Computed values

DFT (r2SCAN) run on RbSbB2O6 (Cc, No. 9) finished: largest eigenvalue of κ_lat (r2SCAN, phonon BTE, T = 300 K) = 2.68 W m-1 K-1, mean free path above which phonons carry half of the heat at 300 K (Boltzmann transport, r²SCAN) = 10.6 nm, isotopically pure average lattice thermal conductivity at 300 K (r2SCAN, BTE) = 1.96 W m-1 K-1, relative weight of four-phonon processes in the scattering of heat-conducting phonons at 300 K (r2SCAN Boltzmann transport) = 30 %
DFT (r2SCAN) run on Nb2AsN (P63/mmc) finished: ΔEf = -0.85 eV per atom
r²SCAN+rVV10 run on Sc4NCl6 (Pbam, No. 55) finished: ratio of the second-largest to the largest principal plasma energy = 0.17
DFT (r2SCAN) run on BaAg2CuTe3 (P4/nmm) finished: magnetization M = 0.00 μB per atom